Formula	Space group	Case	Theory	Result
intermetallic Ti5TaIn4	P4/mmm	(101) facet, film 11.7 angstroms in thickness	HSE06	density of states N(E) averaged over approximately EF ± 0.2 eV 0.617 states/eV per atom
intermetallic Sc2ZrCo3	P4/mmm	-	HSEsol	density of states N(E) averaged over approximately EF ± 0.2 eV 0.321 states/eV per atom; spin polarisation of the electronic states near the Fermi level 31.56 %; largest on-site spin moment 1.462 μB
intermetallic Sr6Rh2Ag	P-31m	(10-11) facet, film 9.5 angstroms in thickness	r2SCAN	density of states N(E) averaged over approximately EF ± 0.2 eV 0.601 states/eV per atom
Sc3Ga	P63/mmc	-	r²SCAN+SOC	density of states N(E) averaged over approximately EF ± 0.2 eV 1.621 states/eV per atom
MgAuSb	-	(110) film, about 11 Å thick (on the ordered crystal's own axes)	r2SCAN	density of states N(E) averaged over approximately EF ± 0.2 eV 0.205 states/eV per atom
intermetallic Pt2SnBi	P-6m2	-	HSE12s	density of states N(E) averaged over approximately EF ± 0.2 eV 0.323 states/eV per atom; mean Fermi velocity ⟨vF⟩ 10.45 10⁵ m/s
Ni6SnTeSe	I4mm	(100) facet, film 3.7 angstroms in thickness	PBEsol	density of states N(E) averaged over approximately EF ± 0.2 eV 1.154 states/eV per atom
intermetallic TaAuAg	-	(110) surface slab, approximately 8 Å thick, with Cd on the outermost Ag sites	MS-PBEl	density of states N(E) averaged over approximately EF ± 0.2 eV 0.458 states/eV per atom